Calculated properties

adsorbate-free Rh(111), surface Rh atom (bonded to 9 Rh, and to W of the adsorbate; 0.1 Å above the adsorbate-free surface's top heavy atom) beside the adsorbed product of the step WCl5 → WCl4* + Cl*, coverage 1.01 per nm² by r²SCAN+rVV10 (remark: the product may have lower forms) => length of the shortest rhodium–rhodium bond 2.62 Å, d_max(Rh–Rh) 2.79 Å, Rh–W bond length to the adsorbate 2.29 Å